| crystal | space group | system | functional | remark | result |
|---|---|---|---|---|---|
| bare Cu(111) | - | F atom (bonded to Hf; one of 2 alike) of intact adsorbed HfF4, coverage 1.14 per nm² | r²SCAN+rVV10 | - | d(F–Hf) 1.88 Å; vertical position with respect to the top non-H surface atom prior to adsorption 3.7 Å |
| fluorine-passivated Si(100)-2×1 surface with a single F on every dimer atom | - | surface F atom (bonded to Hf of the adsorbate; 0.2 Å below the adsorbate-free surface's top heavy atom) beside reacted HfCl4 (split into Cl3FHf (with F from the slab, on F) and Cl (on Si)), areal coverage of 0.85 per square nanometer | r²SCAN+rVV10 | other products may be lower | fluorine–hafnium bond distance to the adsorbate 1.92 Å |
| HfZrO4 | Pc, no. 7 | substitutional F on the O site (FO), C1-symmetry defect of charge +1 at a 3-fold coordinated oxygen site, polar orthorhombic structure with alternating (001) layers of hafnium and zirconium | RPBE at r²SCAN's lattice | - | shortest F–Hf bond length at the defect 2.145 Å |
| hydroxylated monoclinic HfO2 (-111) facet with 2.3 terminal OH and 2.3 μ-OH groups per nm² | - | F atom (bonded to Hf of the surface) of reacted CF2 (split into CHF (with H from the slab, on O) and F (on Hf)), areal coverage of 0.76 per square nanometer | r²SCAN+rVV10 | other products may be lower | adsorbate–surface F–Hf bond length 1.99 Å; vertical position with respect to the top non-H surface atom prior to adsorption 0.4 Å |